DFT results

* Ba3SrIn2 in Pmc21: r2SCAN meta-GGA DOS(E_F) 1.04 per eV per atom
* orthorhombic La2AgSi3 in Fmmm, no. 69: r2SCAN meta-GGA DOS(E_F) 0.27 per eV per atom
* tetragonal La4MgAg in P4/mmm, no. 123: r2SCAN meta-GGA DOS(E_F) 0.92 per eV per atom
* orthorhombic CaPd5Sb2 in Immm, no. 71: r2SCAN meta-GGA DOS(E_F) 0.60 per eV per atom
* tetragonal Y5AgAl4 in P4/mmm, no. 123: r2SCAN meta-GGA DOS(E_F) 0.52 per eV per atom
* monoclinic Y4GeTeS2 in P2/m, no. 10: r2SCAN meta-GGA DOS(E_F) 0.32 per eV per atom
* tetragonal KCrCl2F in P4/mmm, no. 123: r2SCAN+U DOS(E_F) 0.043 per eV per atom
* tetragonal KZnIn6 in P4/mmm, no. 123: r2SCAN meta-GGA DOS(E_F) 0.23 per eV per atom
* monoclinic TlBa6Te2I3 in C2/m, no. 12: r2SCAN+rVV10 DOS(E_F) 0.36 per eV per atom
* tetragonal Ti2Ni2PtCuAl2 in P-4m2, no. 115: r2SCAN meta-GGA DOS(E_F) 0.57 per eV per atom
* Sc2Fe3Al in P63/mmc: r2SCAN meta-GGA DOS(E_F) 0.67 per eV per atom
* La2Ni8Sb in Amm2: r2SCAN meta-GGA DOS(E_F) 0.71 per eV per atom
* orthorhombic TaCrGa in Imma, no. 74: r2SCAN meta-GGA DOS(E_F) 0.59 per eV per atom
* tetragonal Mg5Ge3 in I4/mcm, no. 140: r2SCAN meta-GGA DOS(E_F) 0.33 per eV per atom
* orthorhombic TiMoGe in Pmmn, no. 59: r2SCAN meta-GGA DOS(E_F) 0.57 per eV per atom
* hexagonal Pd5AuSn3 in P63/mcm, no. 193: r2SCAN meta-GGA DOS(E_F) 0.28 per eV per atom